Calculated properties

According to r2SCAN, Mo self-diffusion along the coincidence interface of Mo(110) with Ti(0001) (matched at 15:14 surface cells, rotated by 0.4°, Ti strained by 1.4% and -0.6%) (remark: this method missed its lab check; an idealized interface; metastable, as the host can rebuild around the defect) has a VFE of Mo of 2.75 eV.